Calculated properties

Sc<sub>5</sub>SiTe<sub>4</sub> [R-3m] by DFT (PBEsol) => B<sub>0</sub> 72 GPa
CoNi<sub>7</sub>Si<sub>8</sub> [P-1] by DFT (PBEsol) => B<sub>0</sub> 189 GPa
Ag<sub>8</sub>Cd<sub>16</sub>Al<sub>7</sub>HfO<sub>32</sub> [I-42m] by r2SCAN meta-GGA => B<sub>0</sub> 110 GPa
Th<sub>2</sub>RuAl<sub>3</sub> [P6<sub>3</sub>/mmc] by r2SCAN meta-GGA => B<sub>0</sub> 109 GPa
ScAgIn [P-62m] by r2SCAN meta-GGA => B<sub>0</sub> 82 GPa
Tl<sub>2</sub>HgSiTe<sub>4</sub> [I-42m] by r2SCAN+rVV10 => B<sub>0</sub> 28 GPa
CaAgSeF [P4/nmm] by r2SCAN+rVV10 => B<sub>0</sub> 70 GPa
V3GeC [Cmcm] by r2SCAN meta-GGA => B<sub>0</sub> 212 GPa
Y<sub>4</sub>N<sub>3</sub> [C2/m] by r2SCAN meta-GGA => B<sub>0</sub> 124 GPa
Nb<sub>2</sub>Sb<sub>4</sub>O<sub>11</sub> [P-1] by r2SCAN meta-GGA => B<sub>0</sub> 47 GPa
NaSrBr<sub>3</sub> [R-3] by r2SCAN meta-GGA => B<sub>0</sub> 19 GPa
K<sub>4</sub>Ni<sub>3</sub>O<sub>6</sub> [P1] by r2SCAN+U => B<sub>0</sub> 42 GPa